DFT results

Task: estimate the PET-MAD-S 1.6 (machine-learned potential) result for Ba4P2O (space group Cmce, No. 64).
Answer: volume per atom 31.8 A^3/atom

Task: estimate the DFT-HSE06 result for LiLa2RuO6 (space group C2/m) (remark: not the ground state; without LO-TO splitting).
Answer: highest-frequency Γ mode without LO–TO splitting 726 cm^-1

Task: estimate the DFT (LDA) result for Mg4PtAu3Sb4 (space group P-43m).
Answer: E_form -0.55 eV atom⁻¹

Q: What does SevenNet-0 (machine-learned potential) give for Al5SbAs4 (space group Immm, No. 71)?
A: The volume per atom is 19.7 A^3/atom.

Task: estimate the DFT-HSE06 result for Sr2YS3 (strontium yttrium sulfide) (space group P-3m1, No. 164) (lattice fixed to that of Ca2YS3).
Answer: theoretical band gap Eg 0.00 eV

Q: What does r²SCAN+rVV10 give for TiAgNiAl intermetallic (space group F-43m, No. 216)?
A: The E_form is -0.28 eV atom⁻¹.

Task: estimate the DFT-PBEsol result for MgTaN2 (space group I41/amd).
Answer: volume per atom 10.1 A^3/atom

Task: estimate the DFT-r2SCAN result for Al4S4TeSe (space group Imm2).
Answer: calculated density 2.920 g/cm3, mean NN distance 2.312 Å, a-axis length 6.890 Å, b lattice parameter 7.091 Å, unit-cell edge length c 10.31 Å and mean distance d_avg of the 4 nearest atoms from the Al site 2.338 Å